- Sr2LaCu2ZnSi3 [Cmcm]: DFT-LDA total magnetic moment per atom 0.00 Bohr magnetons per atom
- Na2CaSiO4 [P213], (100) surface: DFT (r2SCAN) (remark: perhaps lowered by a distortion) surface formation energy 0.71 J/m2
- CsRbGa2O(BO3)2 [C2221]: DFT (r2SCAN) V/N 18.5 Å3/atom
- yttrium bismuth oxide YBi3O6 [Im-3m, no. 229]: DFT (r2SCAN) V/N 16.6 Å3/atom
- rubidium scandium telluride RbScTe2 [R-3m, no. 166]: r²SCAN+rVV10 formation energy per atom -1.47 eV/atom
- zinc gallium nitride ZnGa35N36 [P3m1, no. 156]: DFT (r2SCAN) calculated density 6.10 g/cm3, energy of cohesion 4.41 eV/atom, total DOS at the Fermi energy 0.139 per eV per atom
- Sn3MoTe3O2F16 [C2, no. 5]: r²SCAN+rVV10 total magnetic moment per atom 0.00 Bohr magnetons per atom
- radium gallium nitride Ra3GaN3 [P4/mmm, no. 123], (001) facet: DFT (r2SCAN) surface formation energy 0.67 J/m2
- ScZrHg2B3 [P-3m1], (0001) surface: DFT (r2SCAN) surface formation energy 0.35 J/m2
- Zr-Ir compound ZrIr [Pm-3m, no. 221]: DFT (r2SCAN) formation energy per atom -0.84 eV/atom
- Sr5Te2S3 [P-3m1, no. 164]: r²SCAN+rVV10 total magnetic moment per atom 0.00 Bohr magnetons per atom
- K3PdH3 [P42/mnm], (100) surface: DFT (r2SCAN) surface formation energy 0.28 J/m2
- Nb2Mo2O11 [P21/c]: DFT (r2SCAN) formation energy per atom -2.45 eV/atom
- NaO2 [Pnnm]: DFT (r2SCAN) total magnetic moment per atom 0.00 Bohr magnetons per atom
- Rh-Cu-In compound Rh5CuIn6 [P-3m1, no. 164], (0001) facet: RPBE RPBE adsorption energy of H 0.05 eV
- Ba2Sc8Ir5Pd3 [I4/mmm]: DFT (PBEsol) formation energy per atom -0.81 eV/atom